amorphous Si3N4 with 4.3 NH2 and 4.3 NH per nm², reaction C5HF6O2* + H2O → Hhfac + OH* at a full inhibitor layer of hexafluoroacetylacetone (enol) (bound by Hhfac + NH2* → C5HO2F6* + NH3; 1.7 per nm²), 1.16 nm² cell, gas at 10 Pa by transition-state theory on HSE06-D3(BJ)//r2SCAN+rVV10 (remark: r2SCAN+rVV10 missed its lab check on layers' densities and losses; its edge-sharing tetrahedra may be unusually reactive; one patch of a glass that a learned potential made; the slab has a lower form) -> log10 of the net rate per site in s⁻¹, ignoring competing reactions (150 °C) -11.6, log10 of the net rate per site in s⁻¹, ignoring competing reactions (250 °C) -9.4, log10 of the net rate per site in s⁻¹, ignoring competing reactions (350 °C) -7.9, log10 of the net rate per site in s⁻¹, ignoring competing reactions (450 °C) -6.8
one Ne atom on free-standing monolayer h-BN with a four-atom hole (one N and its three neighbours) whose 6 rim atoms each carry one H, in its physisorption well by r2SCAN+rVV10 -> distance from the sheet's mid-plane 2.11 Å, lateral distance from the defect's centre 1.03 Å, Bader charge of Ne -0.01 e, shortest distance from the guest Ne to the sheet's H 2.45 Å, largest displacement of an atom of the sheet 0.03 Å, net spin moment 0.00 μB
zinc blende AlAs [F-43m, #216], Ni_i, neutral, 1e20 defects/cm³ by HSE06 (partly with r2SCAN force constants) + T-matrix and Boltzmann transport (remark: the same calculation in r2SCAN missed its lab check; rough, as an atom is too loosely held to be harmonic) -> mean phonon-defect scattering rate (0.5 THz) 0.016 ns⁻¹, mean phonon-defect scattering rate (1 THz) 0.38 ns⁻¹, mean phonon-defect scattering rate (1.5 THz) 4.6 ns⁻¹, mean phonon-defect scattering rate (2 THz) 28 ns⁻¹, mean phonon-defect scattering rate (3 THz) 69 ns⁻¹, mean phonon-defect scattering rate (4 THz) 73 ns⁻¹
diamond cubic Si [Fd-3m], interstitial O, in its lowest form at each charge by DFT-HSE06 -> relaxation volume (charge 0) 12.6 Å³, slope of the formation energy with tensile biaxial strain in the (001) plane (charge 0) -97 meV/%, slope of the formation energy with tensile strain under uniaxial stress along [110] (charge 0, minimum over orientations) -99 meV/%, slope of the formation energy with tensile strain under uniaxial stress along [110] (charge 0, maximum over orientations) 9 meV/%
F⁻ attack on a Si(OH)3-SnH3 cluster representing SiGeSn with Si–Sn bond rupture in aqueous medium, 3 further explicit waters, etchant at 1 mol/L, associative path by r2SCAN-D4/SMD//B3LYP-D4 (remark: this method missed its lab check; the change with temperature is unreliable) -> log10 of the Eyring rate per bond in s⁻¹ (80 °C, 1 mol/L of etchant) 6.7
amorphous In-Zn-O with In:Zn = 1:1, O atom (bonded to 3 In and 1 Zn; 2.88 Å from the defect) at interstitial H (charge -1; as H on metal; nearest metals In at 1.8 Å, Zn at 2.3 Å, Zn at 2.6 Å, Zn at 2.7 Å and In at 3.2 Å) by DFT-r2SCAN (remark: such values missed their lab check; a learned potential made the glass; usually not the lowest form at this charge) -> quadrupole coupling C_Q of ¹⁷O -2.33 MHz, field-gradient asymmetry η 0.88
W_Al at the Σ5 (310)[001] STGB in L1₂ Al3Sc, substituting for Al 2.2 Å from the boundary plane, one solute atom per 1.06 nm² by DFT-r2SCAN (remark: not checked against measurements) -> segregation energy from a substitutional site in bulk Al3Sc (negative if bound) -0.22 eV
*COOH → *COH + *O over Ru(10-11) by rev-vdW-DF2 (remark: not checked against measurements) -> reaction energy (each species adsorbed separately) -1.01 eV
gaseous SnMe3(O2CH), name: (formato)trimethyltin by binary-encounter-Bethe (BEB) theory on Hartree-Fock orbitals with an ωB97M-V threshold (remark: not checked against measurements) -> electron-impact ionization rate coefficient (Maxwellian electrons, kT = 2 eV) 2.6e-16 m³/s, electron-impact ionization rate coefficient (Maxwellian electrons, kT = 3 eV) 2.5e-15 m³/s, electron-impact ionization rate coefficient (Maxwellian electrons, kT = 5 eV) 1.8e-14 m³/s, electron-impact ionization rate coefficient (Maxwellian electrons, kT = 10 eV) 1e-13 m³/s
amorphous In-Ga-Zn-O (In:Ga:Zn = 2:1:1), Ga atom (bonded to 4 O at 1.82 to 1.92 Å), defect-free, quenched sample 2 by DFT-r2SCAN (remark: such values missed their lab check; a learned potential made the glass; the sign means little, as η is near 1) -> quadrupole coupling C_Q of ⁷¹Ga 19.7 MHz, field-gradient asymmetry η 0.93
single-silanol-terminated (101) surface of α-cristobalite SiO2 with a hydroxyl density of 4.9 nm⁻², etch step (*O)2(*S)SiF + HF(g) → (*O)2SiF2 + *SH (HF breaking the Si-S back bond; S in place of one of the site's O neighbours), 1.63 nm² cell by r2SCAN+rVV10 (remark: charges from the smooth valence density) -> total Bader charge of the atoms that came from the gas (at the transition state) -0.30 e, total Bader charge of the atoms that came from the gas (with the products adsorbed) -0.87 e
ZrHF → ZrH + F (gas phase) by CCSD(T)//ωB97X-D3(BJ) (remark: not checked against measurements; a ground state's spin is unsure) -> bond dissociation energy at 0 K 6.87 eV
a 3-atom Au cluster on hydroxylated α-Al2O3(0001), with 15.3 bridging OH per nm², lowest form found, unreacted with the surface by rev-vdW-DF2 (remark: the same calculation in r2SCAN+rVV10 missed its lab check) -> binding energy per atom against isolated adatoms (positive if bound) 0.98 eV, energy to detach one atom as an isolated adatom 0.71 eV, energy per atom relative to the bulk metal 1.58 eV, binding energy per atom against free atoms (positive if bound) 1.79 eV
carbon-depositing step CH3C* → CH3* + C* on mixed hafnium/nitrogen-terminated HfN(100) by r2SCAN+rVV10//rev-vdW-DF2 (remark: not checked against measurements; the program warned about an electronic state) -> reaction energy (each species adsorbed separately) -0.41 eV
clean RuAl(110), surface Al atom (bonded to 6 Ru and 3 Al, and to Ti of the adsorbate; 0.1 Å below the adsorbate-free surface's top heavy atom; one of 2 alike) beside reacted TiCl4 (split into Cl3Ti (on Al and Ru) and Cl (on Al and Ru)), coverage 1.00 per nm² by r2SCAN ΔSCF on r2SCAN+rVV10 geometries (remark: its lab check passed, but had no case like this; other products may be lower) -> core-level Al 2p3/2 binding-energy shift (relative to the substrate's own line) 0.24 eV, initial-state part of the Al 2p3/2 shift (relative to the substrate's own line) 0.47 eV, final-state (screening) part of the Al 2p3/2 shift (relative to the substrate's own line) -0.23 eV
wurtzite GaN [P63mc], K on Ga's site, in its lowest form at each charge by DFT-HSE06 (remark: not checked against measurements) -> change in formation energy at a hydrostatic volume change of -1.5% (charge -2, Fermi level at the valence band top) 298 meV, change in formation energy at a hydrostatic volume change of +1.5% (charge -2, Fermi level at the valence band top) -295 meV, change in formation energy at -2% biaxial strain in the (001) plane (charge -2, Fermi level at the valence band top) 505 meV, change in formation energy at +2% biaxial strain in the (001) plane (charge -2, Fermi level at the valence band top) -867 meV, change in formation energy at -1% strain under uniaxial stress along [100] in the most favourable orientation (charge -2, Fermi level at the valence band top) 15 meV, change in formation energy at +1% strain under uniaxial stress along [100] in the most favourable orientation (charge -2, Fermi level at the valence band top) -172 meV